| Crystal | Case | Theory | Remark | ¹⁷O NMR quadrupolar coupling parameter C_Q [MHz] | Asymmetry parameter η of the electric field gradient tensor |
|---|---|---|---|---|---|
| a-InGaZnO4 (cooling rate 3 K/ps) | O atom (bonded to 1 In and 2 Ga; 3.15 Å from the defect) at an O vacancy (charge +2; the missing O was bonded to 2 Ga and 1 Zn; nearest metals Ga at 1.9 Å, Zn at 1.9 Å, Ga at 2.0 Å, Zn at 3.2 Å and Zn at 3.3 Å) | r²SCAN | such values missed their lab check; a learned potential made the glass | 5.86 | 0.40 |